Computed values

| compound | space group | system | theory | result |
|---|---|---|---|---|
| Mo3Fe3Al2 | R-3m | on the lattice of Mo3Fe3Ga2 | GGA-PBEsol | average nearest-neighbor distance 2.482 Å; mean bond length between the Al site and its 14 nearest neighbours 2.741 Å |
| ZrBr | R-3m | on the lattice of ZrCl | PBE+D3(BJ) | average nearest-neighbor distance 2.718 Å; mean bond length between the Br site and its 3 nearest neighbours 2.718 Å |
| AsTaSe4 | - | atomically thin sheet | GGA-PBEsol | average nearest-neighbor distance 2.535 Å; geometric thickness (center to center of the outermost atoms) 3.408 Å; cell parameter a 3.459 Å; unit cell dimension b 6.337 Å; mean bond length between the Ta site and its 6 nearest neighbours 2.578 Å |
| strontium stannate | Pm-3m, #221 | lattice fixed to that of SrTiO3 | GGA-PBEsol | average nearest-neighbor distance 2.109 Å; mean bond length between the Sn site and its 6 nearest neighbours 1.948 Å |